formula & space group & method & permittivity at 633 nm (ε1) & permittivity at 633 nm (ε2) \\
\hline
rhombohedral Ti$_{2}$AgAl$_{3}$ & R$\bar{3}$m & r2SCAN meta-GGA & -1.5 & 19 \\
monoclinic Sr$_{3}$Au$_{2}$Ga$_{4}$ & C2/m & r2SCAN meta-GGA & -10 & 13 \\
cubic CaLa$_{3}$As$_{4}$ & Pm$\bar{3}$m & r²SCAN+rVV10 & 4.7 & 5.4 \\
monoclinic Y$_{4}$Pt$_{5}$Zn & C2/m & r2SCAN meta-GGA & -0.65 & 13 \\
trigonal BaLaPt$_{2}$Zn$_{2}$ & P$\bar{3}$m1 & r2SCAN meta-GGA & -9.1 & 13 \\
tetragonal CoNiZn$_{2}$ & P4/mmm & r2SCAN meta-GGA & -4.3 & 19 \\
monoclinic Sr$_{3}$Cu$_{4}$Zn$_{7}$ & C2/m & r2SCAN meta-GGA & -10 & 12 \\
rhombohedral YSc$_{2}$ & R$\bar{3}$m & r2SCAN meta-GGA & -2.2 & 20 \\
orthorhombic LaY$_{5}$Au$_{6}$ & Cmmm & r2SCAN meta-GGA & -3.4 & 8.4 \\
monoclinic V$_{2}$Mo$_{5}$ & C2/m & r2SCAN meta-GGA & -0.21 & 28 \\
tetragonal LaCoAl$_{5}$ & P4/mmm & r2SCAN meta-GGA & 9.7 & 18 \\
orthorhombic Ba$_{6}$MgAg$_{5}$ & Cmmm & r2SCAN meta-GGA & 3.2 & 5.2 \\
orthorhombic NiRhGe & Pnma & r2SCAN meta-GGA & 0.95 & 20 \\
tetragonal MgCo$_{2}$NiC & P4/mmm & r2SCAN meta-GGA & -3.9 & 20 \\
orthorhombic Ti$_{2}$Ni$_{3}$Ir$_{3}$ & Pmmm & r2SCAN meta-GGA & 12 & 46 \\
monoclinic La$_{4}$Bi$_{2}$AsSe & P2/m & r²SCAN+rVV10 & 8.6 & 7.6 \\